Calculated properties

the reactant complex of the gas-phase ligand exchange TaHBr4 + AlH3 → TaH2Br3 + AlH2Br (singlet) was studied in ωB97M-V//ωB97X-D3(BJ) (remark: not checked against measurements), where its ΔH_298 with respect to the isolated reactants equals -117.3 kJ/mol.

Within HSE06 on r²SCAN geometries, an O atom (bonded to 2 In and 2 Zn; 3.67 Å from the defect) at an O vacancy holding one H (charge +1; as H on metal; the missing O was bonded to 3 In and 1 Zn; nearest metals In at 2.3 Å, In at 2.4 Å, In at 2.4 Å, Zn at 2.7 Å and In at 2.9 Å) in a-In-Zn-O (cation ratio In:Zn = 2:1) (remark: such values missed their lab check; a learned potential made the glass; the structure isn't a minimum in HSE06; includes a lasting rearrangement of the glass) is found to have a ¹⁷O quadrupole coupling constant (C_Q) of 2.65 MHz.

A surface Cu atom (bonded to 11 Cu, and to Mo of the adsorbate; 1.1 Å below the adsorbate-free surface's top heavy atom) beside the adsorbed product of the step MoO2Cl2 → MoO2Cl* + Cl* on Cu(110) (clean surface) (coverage 0.93 per nm²) was studied in r²SCAN ΔSCF on r²SCAN+rVV10 geometries (remark: its lab check passed, but had no case like this; not fully relaxed in its magnetic state; the product may have lower forms), where its Cu 2p3/2 core-level binding energy relative to EF (calibrated against one experimental peak) equals 932.75 eV, its Cu 2p3/2 relative binding energy (substrate line set to zero) equals -0.05 eV, its ΔBE_initial(Cu 2p3/2) vs. substrate peak equals 0.04 eV and its core-hole screening contribution to the Cu 2p3/2 BE shift relative to the substrate signal equals -0.09 eV.

Within r2SCAN, Cu interstitial at the (11-22) twin boundary in WC-type TaN (most stable site, one solute atom per 0.84 nm²) is found to have a nearest N neighbour distance from the Cu solute of 1.93 Å, a nearest Ta neighbour distance from the Cu solute of 2.48 Å, a q_Bader of the Cu solute of -0.42 e and a Voronoi volume VV of solute Cu of 14.7 Å³.

The etch step (*O)3Si(OH) + HF(g) + HF(g) → (*O)3SiF + HF(g) + H2O(g) (HF replacing OH, with a second HF as the proton's relay) on α-cristobalite SiO2(101) with 4.9 single silanols per nm² (1.63 nm² cell) was studied in transition-state theory on ωB97M-V//r²SCAN+rVV10 with a CCSD(T) cluster correction (remark: r2SCAN+rVV10 missed its lab check on barriers), where its log10 of the rate coefficient in s⁻¹ for crossing the activation barrier from the adsorbed state, 25 °C equals -7.3, its log10 of the rate coefficient in s⁻¹ for crossing the activation barrier from the adsorbed state, 250 °C equals 0.8 and its log10 of the rate coefficient in s⁻¹ for crossing the activation barrier from the adsorbed state, 600 °C equals 5.1.

The band of the antisymmetric C-H stretch of CH3 bonded to three Ru (2 modes per cell) at the reacting site after the step SiMe3* → SiMe2* + Me* (earlier: SiMe3(NMe2) dissociates at its bond to NMe2) on Ru(0001) (clean) (1.0 nm² cell) was studied in r²SCAN+rVV10 (remark: such values missed their lab check in r2SCAN+rVV10; the product may have lower forms), where its harmonic freq. (intensity-weighted avg.) equals 2858 cm^-1, its anharmonicity-corrected wavenumber (Morse model) equals 2713 cm^-1 and its harmonic vibrational frequency upon H-to-D isotopic substitution equals 2109 cm^-1.

Within RPBE on r²SCAN geometries, Mo interstitial in a-WN (relaxed from the largest voids, mean over sites) (remark: not checked against measurements; a learned potential made the glass) is found to have an insertion energy relative to bulk Mo of 0.22 eV.

Within DD-PBE0 on HSE06 geometries, a selenium substitutional on oxygen (Se_O) in alpha-Al2O3 (R-3c) (charge +1, spin 1/2, about C2 symmetry, nucleus: O with 4 Al at 1.83 to 1.98 Å, 2.92 Å from the atom with the most spin, mean of 2 alike) (remark: this charge is never the stable one) is found to have a ¹⁷O A_iso of -3.77 MHz, an anisotropic ¹⁷O hyperfine coupling constant b (A∥ = a + 2b) of -2.14 MHz, a ¹⁷O NQCC of -2.54 MHz and an atomic spin population (Voronoi partitioning) of 0.012 electrons.

Within ωB97M-V/C-PCM//B3LYP-D4 with no outer waters and a literature proton hydration energy, the dissociation of aqueous [Sn(C3H2O4)(OH)2(H2O)2] into H⁺ and [Sn(C3H2O4)(OH)3(H2O)]⁻ (ligand, in any protonation state: malonate) (remark: the same calculation in ωB97M-V/SMD missed its lab check) is found to have an acid dissociation constant (pKa) at 25 °C of -2.7.

*Mo(HBr)(NH2)Br → *Mo(NH2)Br + *HBr on β-Mo2N(001) (Mo/N-terminated) was studied in harmonic transition-state theory on rev-vdW-DF2 (remark: this method missed its lab check on barriers; the program warned about an electronic state), where its common logarithm of the rate constant of the back reaction in s⁻¹ per site, at 300 °C and unit coverages equals 10.9.

Within ωB97M-V on a saddle from the learned potential OrbMol-v2, the vapor-phase oxidative addition (OA) step IrCl3 + CH4 → IrH(CH3)Cl3 (remark: not checked against measurements; DFT didn't confirm this saddle; strong spin-orbit coupling is left out) is found to have an electronic energy of the transition structure in step 1 of the 2-step singlet mechanism referenced to the isolated reactants of 41.4 kJ/mol and an electronic energy of the transition structure in step 2 of the 2-step singlet mechanism referenced to the isolated reactants of 49.5 kJ/mol.

Within r²SCAN+rVV10, polar orthorhombic (Pca21) ZrO2 with Y on 6.25% of the cation sites and W on 3.12% of the cation sites (stress-free, one quasi-random Zr29Y2WO64 cell, uniform polarization reversal with the polar and spacer layers swapping roles) (remark: this method missed its lab check; real films switch at far lower fields) is found to have a forward intrinsic coercive field (maximum-slope estimate from the switching path) of 8.2 MV/cm and a backward intrinsic coercive field (maximum-slope estimate from the switching path) of 8.5 MV/cm.

Cd on Ga's site in zinc-blende GaP (F-43m) (with the pure elements as reservoirs) was studied in HSE06 (remark: not checked against measurements), where its formation energy for EF in the middle of the band gap equals 1.15 eV, its q minimizing the formation energy E_f(q) at EF = Eg/2 above the VBM equals -1 e, its formation energy in the 0 charge state with the Fermi level at the valence band maximum equals 2.03 eV and its formation energy in the -1 charge state with the Fermi level at the valence band maximum equals 2.28 eV.

Within rev-vdW-DF2//r²SCAN+rVV10, the removal of one surface atom as CCl4(g) on 4H-SiC(11-20), clean before adsorbing 18.6 Cl nm⁻² (1.07 nm² cell) (remark: not checked against measurements; a rebuilt layer, which a real surface needn't reach; an upper bound) is found to have a minimum removal energy over the sites sampled, any ligands coming from the surface of 4.89 eV.

Within r²SCAN on r²SCAN+rVV10 geometries, 2H-MoSe2 (P63/mmc) with I on 1% of the Se sites (3.2×10²⁰ cm⁻³) (bulk layered crystal, periodic array of neutral dopants, at the undoped r2SCAN+rVV10 lattice, no spin-orbit coupling) (remark: not checked against measurements) is found to have a penetration of the Fermi level into the rigid conduction band of the undoped host filled with as many electrons of 0.083 eV and a DOS(EF) of the pristine host under equivalent rigid-band electron doping of 6.1e+21 per eV per cm³.

Within rev-vdW-DF2 with HSE06 band edges, an interstitial silicon atom (Si_i) in ordered Ga0.5Al0.5Sb (P-4m2) (an ordered alloy, with the pure elements as reservoirs) (remark: a lower state may be missing; not checked against measurements) is found to have a formation energy for EF in the middle of the band gap of 2.73 eV and a q minimizing the formation energy E_f(q) at EF = Eg/2 above the VBM of 2 e.